Simulation summary

Cu₂CoSn (Fm-3m) was studied in LDA, where its near-Fermi-level density of states (DOS, window half-width ≈ 0.2 eV) equals 0.862 states/eV per atom, its average v_F equals 3.553 10⁵ m/s, its electron spin polarization in an energy window around E_F equals -44.46 % and its maximum local spin moment equals 0.815 Bohr magnetons.

Within WC, RhCo (P-6m2) (remark: doubtful: it includes the strain energy of another functional's geometry) is found to have a ΔE relative to the P63/mmc configuration of -8.554 meV per atom.

Within PET-OMat-S (machine-learned potential), Cd2SSe (P-4m2) is found to have a V/N of 28.0 Å³/atom.

Within PBE, GeSnO4 (P21/c) (-0.8% biaxial strain in the (001) plane) is found to have a distance from Sn to its farthest first-shell neighbor of 2.090 Å and a lattice strain perpendicular to the (001) planes of 0.575 %.